Calculated properties

r2SCAN+rVV10 run on thorium silicate (I4_1/amd) finished: electron density-of-states effective mass = 2.41 m0, effective electron mass mn* in the direction of lowest mass = 1.66 m0, maximum directional electron effective mass = 3.08 m0, interband spacing to the next-higher band at the electron band edge = 0.26 eV, hole density-of-states effective mass = 6.37 m0, effective hole mass mh* along the direction of smallest mass = 1.10 m0
HSE06+D3 run on In(TeO3)Br (P2_1/c) finished: calculated Eg^dir = 4.26 eV, density ρ = 6.08 g/cm3, formation energy ΔEcp relative to the most competing phases = -5 meV atom⁻¹
G0W0 from r2SCAN run on Y2BrF5 (P2_1/c) finished: minimum direct band gap Eg (G0W0 on r2SCAN) = 7.82 eV, lowest direct bandgap relative to the fundamental bandgap (one-shot GW from r2SCAN) = 0.00 eV
DFT (r2SCAN) run on Ti2ZnN MAX phase finished: density ρ = 5.59 g/cm3, formation energy ΔEcp relative to the most competing phases = 39 meV atom⁻¹, cohesive energy = 5.05 eV atom⁻¹, electronic DOS g(EF) = 0.47 per eV per atom
HSE06 momentum matrix elements and transition energies run on Ca impurity in Al16Ga20N36 finished: rate coefficient for radiative electron capture = 0.310 10⁻¹³ cm³/s
VASP (RPBE) run on Pt3Sn-covered Ir(111) subjected to −2% strain at T = 150 °C finished: d-band center = -2.54 eV, minimum energy change for swapping with a second-layer atom = 0.78 eV, energy of CO adsorption = -0.647 eV, metal–CO stretching wavenumber at the top site = 486 1/cm
Our DFT code (PBEsol) run on Si: silicon with 3 N and 1 Si added, in charge state +1, structure c74f3f finished: energy relative to the initial configuration = -0.17 eV
HSE06+D3 run on niobium oxytrifluoride (Imm2) finished: total magnetic moment per atom = 0.00 Bohr magnetons per atom
HSE (25% exact exchange, 33% in cubic BN) defect energies in mass action run on BAs, doped with 10^18.5 cm⁻³ Be, grown at 900 °C with anion share 0 and 10^−3 bar of hydrogen, annealed at 575 °C finished: log10 of the p-type carrier density in 1/cm³ = 18.36, dopant supersaturation = -0.278 eV
DFT (r2SCAN) run on Pt3Cd2Ge (R-3m) finished: calculated VBM–CBM gap = 0.00 eV
r2SCAN+rVV10 run on BaOsO5 (Cm) finished: total magnetic moment per atom = 0.00 Bohr magnetons per atom
DFT (r2SCAN) run on Gd3O4F (I-4m2) finished: mean atomic volume = 16.1 Å³ per atom
r2SCAN+rVV10 run on BaHg2BeS4 (I222) finished: density ρ = 6.03 g/cm3, cohesive energy = 3.52 eV atom⁻¹
r2SCAN+rVV10 run on HfAu2 (I4/mmm), (001) surface finished: surface energy per unit area = 2.01 J/m²
r2SCAN+rVV10 run on lead selenide (Cmcm) finished: density ρ = 8.36 g/cm3, cohesive energy = 3.54 eV atom⁻¹; vs measured: PbSe (Fm-3m): cohesive energy = 523 kJ/mol (heats of formation); PbSe (clausthalite, cubic, Fm-3m): density = 8.1 g/cm³ (single crystal)
hybrid DFT (HSE06) run on beryllium hydroxide (P-4m2) finished: calculated VBM–CBM gap = 6.66 eV